Simulation summary

When a free-standing (100) film of 12 cation layers cut from antipolar orthorhombic (Pbca) HfO2 (indexed on a 10.0 × 5.2 × 5.0 Å cell, bare) is calculated with r²SCAN+rVV10 (remark: not checked against measurements), the spacing between cation layers 1 and 2 (counted from the surface, mean of both faces) is 2.247 Å, the spacing between cation layers 2 and 3 (counted from the surface, mean of both faces) is 2.692 Å, the spacing between cation layers 3 and 4 (counted from the surface, mean of both faces) is 2.296 Å, the spacing between cation layers 4 and 5 (counted from the surface, mean of both faces) is 2.688 Å, the spacing between cation layers 5 and 6 (counted from the surface, mean of both faces) is 2.298 Å and the spacing between cation layers 6 and 7 (counted from the surface, mean of both faces) is 2.688 Å.
We ran r²SCAN+rVV10 on a free-standing (100) slab of polar orthorhombic (Pca21) Hf₀.₅Zr₀.₅O₂ with 6 cation layers (polar axis c, Hf and Zr in alternate planes, at +1.5% biaxial strain, bare) (remark: not checked against measurements; it may have no barrier to the lower form; only metastable) and found that its spacing between cation layers 1 and 2 (counted from the polarization's positive face) is 2.628 Å, its spacing between cation layers 2 and 3 (counted from the polarization's positive face) is 2.624 Å, its spacing between cation layers 3 and 4 (counted from the polarization's positive face) is 2.616 Å, its spacing between cation layers 4 and 5 (counted from the polarization's positive face) is 2.624 Å and its spacing between cation layers 5 and 6 (counted from the polarization's positive face) is 2.635 Å.
We ran r²SCAN+rVV10 on a free-standing (112) film of 8 cation layers cut from tetragonal (P42/nmc) ZrO2 (indexed on a 3.6 × 3.6 × 5.2 Å cell, with 1 × (O replaced by 2 F) on each face per 37 Å² cell) (remark: not checked against measurements; it may have no barrier to the lower form; only metastable) and found that its spacing between cation layers 1 and 2 (counted from the surface, mean of both faces) is 1.631 Å, its spacing between cation layers 2 and 3 (counted from the surface, mean of both faces) is 1.927 Å, its spacing between cation layers 3 and 4 (counted from the surface, mean of both faces) is 1.796 Å and its spacing between cation layers 4 and 5 (counted from the surface, mean of both faces) is 1.837 Å.